Computed values

r2SCAN+rVV10, harmonic gives cubic Ba3PCl3 (space group Pm-3m, no. 221) a lowest phonon among the waves that double the cell (negative if imaginary) by r2SCAN of 30 cm⁻¹, a highest phonon at Γ without the LO shift by r2SCAN of 175 cm⁻¹, a lowest optical phonon at Γ (negative if imaginary) by r2SCAN of 43 cm⁻¹, a mean phonon frequency by r2SCAN of 115 cm⁻¹, a zero-point energy by r2SCAN of 21.3 meV per atom and a ratio of the lowest phonon gap's upper edge to its lower (1 if there is no gap) by r2SCAN of 1.